* CaLa2HfO6 (space group P21/c, No. 14): r²SCAN highest polar longitudinal optical phonon frequency 626 cm^-1
* La2HfN2Se2 (space group I4/mmm, No. 139), conduction-band electrons: r2SCAN with spin–orbit coupling (remark: The undoped crystal's own electrons and holes change the coefficient by 10 μV/K or more up to 10¹⁸ per cm³ at 900 K, and the second set's often at heavier doping and lower temperature too. Those values hang on the gap, and on giving electrons and holes the same relaxation time. r2SCAN usually makes a gap too narrow. HSE06 gives these bands a gap of 1.59 eV) (PF/τ)_max (600 K, abs(S) ≥ 100 μV/K) 17 ×10¹⁰ W/(m K² s)